Simulation summary

With BEEF-vdW on rescaled rev-vdW-DF2 geometries, we obtain for outward diffusion of Si at the Al-terminated γ-TiAl(110) surface (indices of the four-atom cell, 1.5 Si atoms/nm², from its most stable site 2.15 to 5 Å deep to that up to 2.15 Å deep) (remark: not checked against measurements; a whole plane shifted sideways, so it may depend on the slab's size; metastable, as a structure with a displaced host atom lies over 1 eV lower; the saddle leads to a state with a displaced host atom; not the effective barrier, as the route passes a lower minimum that would trap the atom) an energy of the saddle point relative to the starting site (without zero-point energy) of 0.09 eV.
Calculations on outward diffusion of P at the Si/Ti-terminated C54-TiSi2(131) surface (axes a < b < c, 1.4 P atoms/nm², from its most stable site up to 2.15 Å deep to that on the surface) with r2SCAN+rVV10 on rescaled rev-vdW-DF2 geometries (remark: not checked against measurements; a host atom moved far off its site; metastable, as a structure with a displaced host atom lies over 1 eV lower; the saddle leads to a state with a displaced host atom; not the effective barrier, as the route passes a lower minimum that would trap the atom) yield an energy of the saddle point relative to the starting site (without zero-point energy) of 0.14 eV.
With r2SCAN+rVV10 on rescaled rev-vdW-DF2 geometries, we obtain for outward F diffusion at Al-terminated θ-CuAl2(001) (weakest-bound F_ads of 4 per cell (5.5 atoms nm⁻²), starting 2.15–5 Å below the surface and ending in the first 2.15 Å below it, both at minimum-energy sites, coadsorbates staying on the surface) (remark: not checked against measurements; not the effective barrier, as the route passes a lower minimum that would trap the atom) an energy of the saddle point relative to the starting site (without zero-point energy) of 1.55 eV.
Calculations on near-surface outward diffusion of atomic F in the Sc-terminated ScSi(010) slab (axes c < a < b, the most weakly bound atom of an adsorbed layer of 10.3 F atoms/nm² (6 per cell), with the others left on the surface, from its most stable site up to 2.15 Å deep to that on the surface) with r2SCAN+rVV10 on rescaled rev-vdW-DF2 geometries (remark: not checked against measurements; metastable, as a structure with another adatom moved lies lower; the saddle leads to a state with another adatom moved; not the effective barrier, as the route passes a lower minimum that would trap the atom) yield an energy of the saddle point relative to the starting site (without zero-point energy) of 0.15 eV.
Calculations on inward diffusion of N at the Si-terminated tetragonal MoSi2(112) surface (1.2 N atoms/nm², from its most stable site up to 2.15 Å deep to that 2.15 to 4.3 Å deep) with RPBE on rescaled rev-vdW-DF2 geometries (remark: not checked against measurements; not the effective barrier, as the route passes a lower minimum that would trap the atom) yield an energy of the saddle point relative to the starting site (without zero-point energy) of 1.29 eV.
With RPBE on rescaled rev-vdW-DF2 geometries, we obtain for near-surface outward diffusion of atomic F in the Si-terminated TaSi2(10-12) slab (weakest-bound F_ads of 5 per cell (4.9 atoms nm⁻²), starting 2.15–4.3 Å below the surface and ending in the first 2.15 Å below it, both at minimum-energy sites, coadsorbates staying on the surface) (remark: not checked against measurements; a host atom moved far off its site; a lower route may have been missed; the saddle leads to a state with a displaced host atom; not the effective barrier, as the route passes a lower minimum that would trap the atom) an energy of the saddle point relative to the starting site (without zero-point energy) of 0.72 eV.
Calculations on O migration (inward) at tetragonal WSi2(112) (Si termination) (1.2 × 10¹⁴ O atoms/cm², migration from the most favorable site no deeper than 2.15 Å to the most favorable one 2.15–4.3 Å deep) with RPBE on rescaled rev-vdW-DF2 geometries (remark: not checked against measurements; a host atom moved far off its site; not the effective barrier, as the route passes a lower minimum that would trap the atom) yield an energy of the saddle point relative to the starting site (without zero-point energy) of 1.16 eV.
Calculations on O diffusion into the Si-terminated IrSi(011) surface (cell axes with b < a < c, weakest-bound atom of 5.1 O/nm² adsorbed (4 per cell), the other adatoms kept on the surface, from the most stable site within the top 2.15 Å to the most stable site 2.15–4.3 Å below the surface) with BEEF-vdW on rescaled rev-vdW-DF2 geometries (remark: not checked against measurements; the layer reconstructs the surface, and other reconstructions may be lower; a whole plane shifted sideways, so it may depend on the slab's size; metastable, as a structure with another adatom moved lies lower; the saddle leads to a state with a displaced host atom; the saddle leads to a state with another adatom moved; not the effective barrier, as the route passes a lower minimum that would trap the atom) yield an energy of the saddle point relative to the starting site (without zero-point energy) of 1.59 eV.